{"formula": "sapphire (aluminium oxide)", "case": "Ga-Si pair (Ga_Al–Si_Al), charge 0, spin 1/2, about C3 symmetry, nucleus: Al with 6 O at 1.84 to 2.01 Å, 3.31 Å from the atom with the most spin, mean of 3 alike", "xc": "PBEsol on HSE06 geometries", "remark": "this charge is never the stable one; the isotropic part lacks core polarization", "isotropic ²⁷Al hyperfine coupling a [MHz]": 9.58, "axial ²⁷Al hyperfine coupling b (A∥ = a + 2b) [MHz]": 0.52}